gas-phase reaction CoCp(CO) + Si(OH)2(OSiH3)2 → CoH(OSi(OH)(OSiH3)2)Cp(CO), second reactant: a molecular model of a geminal silanol; surface modeled: silica by ωB97M-V//ωB97X-D3(BJ) (remark: not checked against measurements) => transition-state enthalpy relative to the separated reactants at 298 K for the triplet pathway 112.8 kJ/mol